Computed values

amorphous In-Ga mixed oxide with a molar In-to-Ga ratio of 1:2, O atom (bonded to 2 In and 1 Ga; 2.79 Å from the defect) at an O vacancy holding one H (charge -1; as H on metal; the missing O was bonded to 4 In; nearest metals In at 2.0 Å, In at 2.1 Å, In at 2.2 Å, In at 2.8 Å and Ga at 3.3 Å) by r2SCAN (remark: such values missed their lab check; a learned potential made the glass; metals trap two of the electrons, and in HSE06 such forms are almost never as stable as charge +1) -> C_Q(¹⁷O) 4.63 MHz, quadrupole asymmetry parameter η 0.80
amorphous InGaZnO4, O atom (bonded to 1 Ga and 3 Zn; 3.02 Å from the defect) at an O vacancy holding one H (charge -1; as H on metal; the missing O was bonded to 1 Ga and 2 Zn; nearest metals Ga at 1.7 Å, Zn at 1.9 Å, Zn at 2.1 Å, Ga at 3.2 Å and Ga at 3.6 Å) by LAK on r2SCAN geometries (remark: such values missed their lab check; a learned potential made the glass; it may ionize in a larger cell; metals trap two of the electrons, and in HSE06 such forms are almost never as stable as charge +1; the sign means little, as η is near 1) -> C_Q(¹⁷O) -2.96 MHz
a-InGaZnO (In:Ga:Zn = 1:3:2), O atom (bonded to 1 In and 2 Zn; 2.91 Å from the defect) at interstitial H (charge -1; as H on metal; nearest metals Zn at 1.7 Å, Zn at 2.1 Å, Ga at 2.5 Å, In at 3.2 Å and Zn at 3.4 Å) by LAK on r2SCAN geometries (remark: such values missed their lab check; a learned potential made the glass; usually not the lowest form at this charge) -> C_Q(¹⁷O) 5.00 MHz
amorphous In-Zn mixed oxide with a molar In-to-Zn ratio of 5:1, O atom (bonded to 1 In and 2 Zn; 3.73 Å from the defect) at an O vacancy (charge +2; the missing O was bonded to 1 In and 2 Zn; nearest metals In at 2.4 Å, Zn at 2.4 Å, Zn at 2.7 Å, In at 3.6 Å and In at 3.7 Å) by r2SCAN (remark: such values missed their lab check; a learned potential made the glass) -> C_Q(¹⁷O) 5.11 MHz, quadrupole asymmetry parameter η 0.19
a-InGaZnO (In:Ga:Zn = 2:3:1), O atom (bonded to 3 Ga and 1 Zn at 1.85 to 2.22 Å), pristine structure from quench run 1 by LAK on r2SCAN geometries (remark: such values missed their lab check; a learned potential made the glass) -> C_Q(¹⁷O) 3.19 MHz
a-InGaZnO (In:Ga:Zn = 1:2:1), O atom (bonded to 1 In, 1 Ga and 1 Zn; to 2 In, 1 Ga and 1 Zn without the defect; 2.85 Å from the defect) at an O vacancy holding one H (charge +1; as H on metal; the missing O was bonded to 1 In, 1 Ga and 1 Zn; nearest metals Ga at 1.7 Å, Zn at 1.9 Å, In at 2.9 Å, Zn at 3.5 Å and Ga at 3.5 Å) by r2SCAN (remark: such values missed their lab check; a learned potential made the glass; includes a lasting rearrangement of the glass) -> C_Q(¹⁷O) 2.96 MHz, quadrupole asymmetry parameter η 0.86
amorphous In-Zn mixed oxide with a molar In-to-Zn ratio of 1:1, O atom (bonded to 1 In and 3 Zn; 3.10 Å from the defect) at an O vacancy (charge 0; the missing O was bonded to 2 In and 2 Zn; nearest metals Zn at 1.6 Å, In at 2.0 Å, Zn at 2.1 Å, In at 2.3 Å and Zn at 3.4 Å) by LAK on r2SCAN geometries (remark: such values missed their lab check; a learned potential made the glass; it may ionize in a larger cell) -> C_Q(¹⁷O) 1.43 MHz
a-InGaZnO (In:Ga:Zn = 1:1:2), O atom (bonded to 1 Ga and 2 Zn; 2.68 Å from the defect) at an O vacancy holding one H (charge -1; as H on metal; the missing O was bonded to 1 In, 1 Ga and 2 Zn; nearest metals Zn at 2.0 Å, Ga at 2.0 Å, In at 2.1 Å, Zn at 2.3 Å and Zn at 3.4 Å) by r2SCAN (remark: such values missed their lab check; a learned potential made the glass; it may ionize in a larger cell; metals trap two of the electrons, and in HSE06 such forms are almost never as stable as charge +1) -> C_Q(¹⁷O) 3.83 MHz, quadrupole asymmetry parameter η 0.15
a-InGaZnO (In:Ga:Zn = 1:1:4), O atom (bonded to 1 Ga and 3 Zn at 1.87 to 2.06 Å), pristine structure from quench run 2 by HSE06 on r2SCAN geometries (remark: such values missed their lab check; a learned potential made the glass) -> C_Q(¹⁷O) -2.88 MHz
a-InGaZnO (In:Ga:Zn = 4:2:3), O atom (bonded to 3 In; 2.68 Å from the defect) at interstitial H (charge -1; as H on metal; nearest metals Zn at 1.6 Å, Zn at 2.0 Å, Ga at 2.5 Å, In at 3.2 Å and In at 3.2 Å) by HSE06 on r2SCAN geometries (remark: such values missed their lab check; a learned potential made the glass; usually not the lowest form at this charge) -> C_Q(¹⁷O) 6.99 MHz
a-InGaZnO (In:Ga:Zn = 2:1:2), O atom (bonded to 3 In; 3.25 Å from the defect) at an O vacancy (charge 0; the missing O was bonded to 2 In, 1 Ga and 1 Zn; nearest metals Zn at 1.5 Å, In at 1.9 Å, Ga at 2.5 Å, In at 2.6 Å and Zn at 3.1 Å) by LAK on r2SCAN geometries (remark: such values missed their lab check; a learned potential made the glass) -> C_Q(¹⁷O) 4.54 MHz
amorphous Ga-Zn oxide (Ga:Zn = 1:1), O atom (bonded to 2 Ga and 1 Zn at 1.85 to 1.95 Å) (the higher in coupling of 2 such), defect-free, quenched sample 1 by r2SCAN (remark: such values missed their lab check; a learned potential made the glass) -> C_Q(¹⁷O) 4.02 MHz, quadrupole asymmetry parameter η 0.52